Calculated properties

ordered Hf0.5Zr0.5O2 [Pc, No. 7], O vacancy neighboring Zr-site La (V_O–La_Zr), O position, neighbour shell 1 Hf + 2 Zr averaging 2.11 Å, spin moment 1 μB at q = 0, 0 μB at q = -1 by r2SCAN (remark: the host also self-traps holes; such energies were too low in their lab check) → vertical emission energy if radiative (hole capture at charge -1) 3.03 eV
5-layer stack of BN in Ab Ca Bc Cb Ba stacking, stacking written from the bottom layer up, anion sites capitalized by rev-vdW-DF2 (remark: not checked against measurements; this method probably binds layers somewhat too strongly) → interlayer binding energy (per interface) 21.29 meV/Å²
nitrided 4H-SiC/SiO2 stack with (0001) and (000-1) interfaces, O vacancy (charge +2; 4.3 Å into the amorphous SiO2 from the interface at the C face (000-1) of 4H-SiC; nearest its centre are O at 2.3 Å, O at 2.6 Å and Si at 2.7 Å) in a stack by PBEsol on HSE06 geometries (remark: atoms' shifts narrowly missed their lab check; one small model of the interface; atoms move off their sites) → initial-state Si 2p binding-energy shift caused by the defect (one atom 2.9 Å from the defect's centre) 2.30 eV, initial-state O 1s binding-energy shift caused by the defect (one atom 3.1 Å from the defect's centre) 1.27 eV, initial-state O 1s binding-energy shift caused by the defect (one atom 3.2 Å from the defect's centre) 1.96 eV, initial-state O 1s binding-energy shift caused by the defect (one atom 3.3 Å from the defect's centre) 1.45 eV, initial-state O 1s binding-energy shift caused by the defect (one atom 3.4 Å from the defect's centre) 1.67 eV, initial-state Si 2p binding-energy shift caused by the defect (one atom 3.5 Å from the defect's centre) 1.05 eV
amorphous GaF3, reaction Ga(PMe3)2* + 3 F* → Ga vacancy + GaF3(PMe3)2(g) at a top Ga atom (originally bonded to 5 F), 1.39 nm² cell by HSE06-D3(BJ)//r2SCAN+rVV10 (remark: not checked against measurements; one site of one small amorphous model) → desorption energy of the etch product 3.87 eV
beta-Si3N4, Au interstitial (Au_i), charge state +1, free-carrier scattering neglected, defect concentration 1 × 10²⁰ cm⁻³, directionally averaged by PBEsol (partly with r2SCAN force constants) + T-matrix and Boltzmann transport (remark: the same calculation in r2SCAN missed its lab check on dopants that give free carriers; the defect's scattering is probably a little low; this method makes the pure crystal's conductivity far too high; a defect's relative effect may be much too large) → reduction of the lattice thermal conductivity at 300 K 41 %
2H-WS2 [P63/mmc, No. 194], S-site C neighboring S-site C (C_S–C_S), 2H polytype, at the measured lattice, charge -1, D3h symmetry, local vibrational mode: the 3rd highest of 5, shared by the defect's C and C by r2SCAN → harmonic wavenumber 686 cm-1, harmonic wavenumber (¹³C in place of ¹²C at both of the defect's C) 660 cm-1
substitutional Mo on the Al site near the interface of amorphous Al2O3 on monolayer MoS2, 5.0 Å from interface 1 in a-Al2O3, coordinated by 4 O by HSE06+D3(BJ) (remark: one site in one model; includes a wider rearrangement of the stack; not converged with the cell's size; this method missed its lab check; includes rebonding) → vertical level above valence band of monolayer MoS2 (charge +2 to +1) 2.30 eV, relaxation energy after the vertical transition (charge +2 to +1) 1.11 eV, vertical level above valence band of monolayer MoS2 (charge +1 to +2) 0.09 eV, relaxation energy after the vertical transition (charge +1 to +2) 1.10 eV, mass-weighted displacement ΔQ between the charge states (+2/+1) 7.5 amu^½ Å
interfacial C in the Mo(110)/Si3N4(0001) coincidence interface (beta polymorph of Si3N4), one impurity atom per 1.05 nm², near-coincidence match of 15:2 surface cells, in-plane rotation 19.5°, misfit accommodated by straining Si3N4 3.6% and 1.5% by PBEsol (remark: the same calculation in r2SCAN missed its lab check; an idealized interface, with no sites tried inside the Si3N4; a lower structure may exist; the fracture surfaces are metastable; the parted face has a broken bond, near which the guest sits; includes a transfer of charge that parted faces wouldn't have) → Rice-Wang change in the work of separation per solute atom (negative if embrittling) (solute on the Si3N4 fracture surface) 0.71 eV
reaction Ni(Me-amd)2(g) + Si2H6(g) → NiSi2(s) + 2 CH3NC(CH3)NCH2(g) + 4 H2(g), Me-amd: N,N'-dimethylacetamidinate by ωB97M(2) with measured sublimation enthalpies and rev-vdW-DF2's formation energy of the solid (remark: the same calculation in ωB97M-V missed its lab check) → reaction enthalpy at 298 K 0.67 eV
polar Pca2_1 HfO2(111) slab between the (0001) faces of two ruthenium electrodes shorted together, 6 cation planes thick, hcp Ru strained to fit the film, abrupt single-domain model, polarization counted from cubic fluorite, with 1/2 O removed and 1/2 F added for each outermost cation at its top interface, polarized toward the top interface by PBEsol on r2SCAN+rVV10 geometries (remark: not checked against measurements) → shift of the top interface's electron barrier from the stoichiometric interface's -0.10 eV
interface-adjacent H interstitial in the HfO2/GaAs(110) heterostructure, 1.9 Å into the GaAs from interface 2, the lower (110) face of GaAs against HfO2, bonded to 1 As + 1 Ga at charge +1, bonded to 1 Ga at charge -1 by TASK (remark: one site in one model; shallow levels aren't counted; includes a wider rearrangement of the stack; its depth differs with its charge) → stable charge with the Fermi level at the VBM of GaAs 1 e, stable charge with the Fermi level at the CBM of GaAs -1 e
GaN(0001) with its top Ga layer fully capped by NH2 and NH3 in a 3:1 ratio, C atom (in C5HF6O2, which has no bond to the surface; bonded to H and 2 C) of reacted hexafluoroacetylacetone (enol) (split into C5HF6O2 (with no bond to the surface) and H (on N)), at a coverage of 0.95/nm² by PBEsol ΔSCF on r2SCAN+rVV10 geometries (remark: its lab check passed, but had no case like this; the slab has an unscreened polarization field; the slab's own field lowers the top's lines by roughly 0.2 eV against the substrate's; other products may be lower) → core-level C 1s binding energy (from the vacuum level of the adsorbate-free surface, calibrated to one measured line) 288.42 eV
Nb_2 cluster on α-cristobalite SiO2(101) with 4.9 single silanols per nm², lowest in energy among the flat-lying isomers by r2SCAN+rVV10 → shortest Nb-Nb distance within the cluster 2.21 Å, shortest distance to a surface O atom 2.16 Å, net Bader charge on the cluster 0.92 e, net Hirshfeld spin moment on the cluster 1.6 μB, adhesion energy against the free cluster frozen in this shape (positive if bound) 1.93 eV
gas-phase ion-pair formation e⁻ + La(NH2)(OiPr)2 → La(OiPr)2⁺ + NH2⁻ + e⁻ by B2GP-PLYP-D3(BJ)//ωB97X-D3(BJ) (remark: not checked against measurements) → thermochemical threshold energy at 0 K 7.85 eV
zircon (ZrSiO4), O-site F (F_O), charge 0, spin 1/2, about Cs symmetry, nucleus: O with 1 Si at 1.62 Å and 2 Zr at 2.12 to 2.19 Å, 2.12 Å from the atom with the most spin by r2SCAN on HSE06 geometries (remark: this charge is never the stable one) → quadrupole coupling eQVzz/h of ¹⁷O -2.24 MHz, net spin on the atom (in its Voronoi cell) 0.031 electrons
hydroxylated α-Al2O3(0001), with 5.1 terminal OH and 5.1 bridging OH per nm², reaction O-H* + ZrCl4 → O-ZrCl3* + HCl (first ligand exchange), 1.37 nm² cell by transition-state theory on HSE06-D3(BJ)//r2SCAN+rVV10 (remark: r2SCAN+rVV10 missed its lab check on barriers; other bonds change too; the products lie above the transition state) → log10 of the rate constant of crossing the barrier in s⁻¹ (from the adsorbed state, 100 °C) -2.3, log10 of the rate constant of crossing the barrier in s⁻¹ (from the adsorbed state, 200 °C) 0.7, log10 of the rate constant of crossing the barrier in s⁻¹ (from the adsorbed state, 300 °C) 2.6, log10 of the rate constant of crossing the barrier in s⁻¹ (from the adsorbed state, 400 °C) 4.0
a-InGaZnO (In:Ga:Zn = 5:1:6), O atom (bonded to 4 In; 2.54 Å from the defect) at an O vacancy holding two H (charge +2; as one H on metal and a hydroxyl; the missing O was bonded to 1 In and 2 Zn; nearest metals Zn at 1.9 Å, Zn at 2.0 Å, In at 2.2 Å, Zn at 2.7 Å and Zn at 3.1 Å) by LAK on r2SCAN geometries (remark: such values missed their lab check; a learned potential made the glass) → quadrupole coupling C_Q of ¹⁷O -1.84 MHz
the aqueous cleavage of the Si-C bond of Si(OH)3-CH3 (a cluster model of a low-k organosilicate) by HF2⁻, no further explicit waters, etchant at 1 mol/L, associative path by ωB97M-V/C-PCM//B3LYP-D4 (remark: this method missed its lab check; the change with temperature is unreliable; B3LYP-D4 and ωB97M-V disagree, so the saddle may be misplaced; with so few waters the barrier may be far off) → log10 of the Eyring rate per bond in s⁻¹ (80 °C, 1 mol/L of etchant) -9.2
amorphous form of Ga2O3, O atom (bonded to 3 Ga; to 4 Ga without the defect; 2.35 Å from the defect) at interstitial H (charge -1; as H on metal; nearest metals Ga at 1.5 Å, Ga at 2.2 Å, Ga at 2.7 Å, Ga at 2.8 Å and Ga at 2.9 Å) by HSE06 on r2SCAN geometries (remark: such values missed their lab check; a learned potential made the glass; usually not the lowest form at this charge) → quadrupole coupling C_Q of ¹⁷O 3.74 MHz
the reaction CHCHO* → CHCO* + H* on Rh(100) by harmonic transition-state theory on optB88-vdW//rev-vdW-DF2 (remark: the same calculation in rev-vdW-DF2 missed its lab check on barriers) → log10 of the forward rate constant in s⁻¹ (200 °C) 7.0, log10 of the forward rate constant in s⁻¹ (300 °C) 8.1, log10 of the forward rate constant in s⁻¹ (400 °C) 8.9, log10 of the backward rate constant in s⁻¹ (300 °C, per site at unit coverages) 5.0
amorphous In-Ga-Zn oxide (In:Ga:Zn = 2:1:2), Ga atom (bonded to 4 O; 3.55 Å from the defect) (the higher in shift of 2 such) at an O vacancy with one H 2.2 Å away (charge -1; as H on metal; the missing O was bonded to 2 In and 1 Zn; the metals nearest to the vacant site are Zn at 1.7 Å, In at 2.0 Å, In at 2.4 Å, Zn at 2.9 Å and Ga at 3.5 Å) by r2SCAN (remark: not checked against measurements; a learned potential made the glass; metals trap two of the electrons, and in HSE06 such forms are almost never as stable as charge +1; without the cell's charged background, about 0.2 eV higher per unit of positive charge; with the core hole its sign may differ) → initial-state Ga 1s binding-energy shift (relative to its element's mean in the defect-free film) 0.47 eV, initial-state Ga 1s binding-energy shift (relative to the same atom without the defect) 0.30 eV
NaCl-type MgO supercell (16 f.u.) with 1 Sc and 1 Li substituting for Mg, lowest-energy ordering found, stress-free, I4/mmm symmetry, pseudocubic a ≤ b ≤ c, single-domain clamped crystal at 0 K by LDA (remark: not checked against measurements; r2SCAN+rVV10 misses the rise in permittivity seen in real (Be,Mg)O films) → permittivity between fields of ±1 MV/cm (along c) 10.8, polarization induced by 1 MV/cm (along c) 0.87 μC/cm², energy density stored at 1 MV/cm (along c) 0.43 J/cm³
one Cs atom on an ideal, vacancy-free InSe ML membrane (freestanding), adsorption minimum, periodically repeated 64-atom sheet by HSE06+rVV10 on r2SCAN+rVV10 geometries (remark: the spin state depends on the k-mesh) → highest filled level relative to the vacuum (on the atom's side) -3.13 eV, lowest empty level relative to the vacuum (on the atom's side) -2.99 eV
adsorbed Zn atom on Zn-precovered Mo(110), precoverage 14.3 × 10¹⁴ cm⁻², periodic surface cell of 1.75 square nanometres by r2SCAN+rVV10//rev-vdW-DF2 (remark: the same calculation in rev-vdW-DF2 missed its lab check on clean surfaces) → adsorption energy (negative if bound) -1.06 eV
reaction NbH3Cp2(g) + 4 SiH3Cl(g) → NbSi2(s) + 2 CpH(g) + 2 SiH2Cl2(g) + 9/2 H2(g) by optB88-vdW//rev-vdW-DF2 (remark: this method missed its lab check, putting depositions too far uphill) → electronic reaction energy -0.59 eV, reaction free energy with each gas at 1 bar (200 °C) -2.62 eV, reaction free energy with each gas at 1 bar (300 °C) -3.04 eV, reaction free energy with each gas at 1 bar (400 °C) -3.45 eV
clean (111) surface of iridium, band of the Ti-N stretch of N bonded to two C and Ti (one mode per cell) at the reacting site after the step Ti(NMe2)4 → Ti(NMe2)3* + NMe2*, slab model with a cell area of 1.0 nm² by rev-vdW-DF2 (remark: such values missed their lab check in r2SCAN+rVV10; the product may have lower forms) → harmonic wavenumber 553 cm-1
gaseous Ti(NEtMe)2, name: bis(ethylmethylamido)titanium by binary-encounter-Bethe (BEB) theory on G0W0 levels//ωB97X-D3(BJ) (remark: not checked against measurements) → total electron-impact ionization cross section at 8 eV 0.498 Å², total electron-impact ionization cross section at 10 eV 1.68 Å², total electron-impact ionization cross section at 12 eV 3.04 Å², total electron-impact ionization cross section at 15 eV 5.99 Å², total electron-impact ionization cross section at 20 eV 12.2 Å², total electron-impact ionization cross section at 30 eV 20.8 Å²
cubic AlAs, Al-site Si (Si_Al), defect with full tetrahedral symmetry, q = +1 by r2SCAN → mean distance from Si to 4 As neighbours (for the defect's Si, 64-site cell, one k-point) 2.397 Å, net spin moment 0 μB
InGaAs2, recoiling Ga atom, CuAu-ordered zinc blende structure, bonded to 4 As, 144-atom cell at 0 K, kicked along [0.32 -1 -0.62], 23° from pointing at a bonded neighbour, on a line that passes 1.0 Å from the As atom 2.3 Å ahead, one trajectory after a recoil of 24.8 eV by r2SCAN (remark: not checked against measurements) → energy stored in the relaxed damage 5.78 eV
ferroelectric LiNbO3 [R3c, No. 161], Fe interstitial (Fe_i), growth conditions chosen to minimise the dopant's formation energy, Fe chemical potential 0 eV referenced to the element by r2SCAN with HSE06 band edges (remark: a lower state may be missing; the guest may have taken a host atom's site; not checked against measurements) → formation energy with Fermi level at valence band top (charge +5) -12.27 eV, formation energy with Fermi level at valence band top (charge +3) -9.28 eV, formation energy with Fermi level at valence band top (charge +2) -5.99 eV, formation energy with Fermi level at valence band top (charge +1) -1.82 eV, formation energy with Fermi level in mid gap -1.73 eV
B1-phase Al0.75Sc0.25N with Zn occupying 8.33% and Hf occupying 8.33% of cation sites, unstressed, disorder represented by a single Al28Sc12Hf4Zn4N48 quasirandom cell by LDA (remark: the same calculation in r2SCAN+rVV10 missed its lab check) → energy relative to the wurtzite phase 13.6 meV per formula unit
N adsorbed on clean Ag(111), coverage 13.9 nm⁻², reaction 1/2 N2(g) → N(surface), in-plane supercell area: 0.86 nm2 by RPBE//r2SCAN+rVV10 (remark: r2SCAN+rVV10 missed its lab check; a rebuilt layer, which a real surface needn't reach; the slab may be too thin) → mean reaction energy (from zero up to this coverage) 3.10 eV, mean reaction energy (from 10.4 per nm² up to this coverage) 3.36 eV